DFT results

At the DFT (r2SCAN) level, an O atom (bonded to 2 Ga and 1 Zn; 2.64 Å from the defect) at an O vacancy (charge +2; the missing O was bonded to 3 Ga; nearest metals Ga at 2.0 Å, Ga at 2.1 Å, Ga at 2.2 Å, Ga at 2.9 Å and Ga at 3.5 Å) in non-crystalline In–Ga–Zn oxide with [In]:[Ga]:[Zn] = 1:4:1 (remark: not checked against measurements; a learned potential made the glass; includes a lasting rearrangement of the glass; without the cell's charged background, about 0.2 eV higher per unit of positive charge; with the core hole its sign may differ) shows an initial-state O 1s core-level shift (CLS) from the mean O binding energy in the defect-free film of -0.13 eV and an initial-state O 1s core-level binding energy shift relative to the same atom in the defect-free structure of 0.53 eV.

According to DFT (r2SCAN), an O atom (bonded to 1 In and 3 Zn; 3.00 Å from the defect) at interstitial H (charge -1; as H on metal; nearest metals Ga at 1.6 Å, Zn at 2.3 Å, Zn at 2.5 Å, In at 3.1 Å and Ga at 3.1 Å) in amorphous InGaZnO4 (cooled at 270 K/ps) (remark: not checked against measurements; a learned potential made the glass; usually not the lowest form at this charge; without the cell's charged background, about 0.2 eV higher per unit of positive charge; with the core hole its sign may differ) has an initial-state O 1s core-level shift (CLS) from the mean O binding energy in the defect-free film of -0.02 eV and an initial-state O 1s core-level binding energy shift relative to the same atom in the defect-free structure of -0.15 eV.

According to DFT (r2SCAN), an O atom (bonded to 2 Ga and 1 Zn; to 3 Ga and 1 Zn without the defect; 2.58 Å from the defect) at an O vacancy holding one H (charge +1; as H on metal; the missing O was bonded to 2 Ga and 2 Zn; nearest metals Ga at 1.9 Å, Zn at 2.0 Å, Zn at 2.3 Å, Ga at 2.4 Å and Ga at 3.2 Å) in amorphous gallium zinc oxide with an atomic Ga:Zn ratio of 5:1 (remark: not checked against measurements; a learned potential made the glass; without the cell's charged background, about 0.2 eV higher per unit of positive charge; with the core hole its sign may differ) has an initial-state O 1s core-level shift (CLS) from the mean O binding energy in the defect-free film of -0.14 eV and an initial-state O 1s core-level binding energy shift relative to the same atom in the defect-free structure of -0.24 eV.

At the DFT (r2SCAN) level, an O atom (bonded to 3 In; 2.67 Å from the defect) at an O vacancy holding two H (charge +2; as one H on metal and a hydroxyl; the missing O was bonded to 3 In and 1 Ga; nearest metals In at 2.1 Å, Ga at 2.1 Å, In at 2.4 Å, In at 2.6 Å and In at 3.3 Å) in amorphous indium gallium oxide with an atomic In:Ga ratio of 2:1 (remark: not checked against measurements; a learned potential made the glass; without the cell's charged background, about 0.2 eV higher per unit of positive charge; with the core hole its sign may differ) shows an initial-state O 1s core-level shift (CLS) from the mean O binding energy in the defect-free film of 0.32 eV and an initial-state O 1s core-level binding energy shift relative to the same atom in the defect-free structure of 0.21 eV.